Computed values

Compound, Symmetry, Functional, Result
RbFePtF6, "F-43m, cubic", r²SCAN+U, theoretical density 5.25 g/cm3; E_compound − E_competing phases 204 meV per atom
Rb2TcI6, Fm-3m, DFT-r2SCAN, theoretical density 4.56 g/cm3; E_compound − E_competing phases -47 meV per atom; E_coh 2.65 eV/atom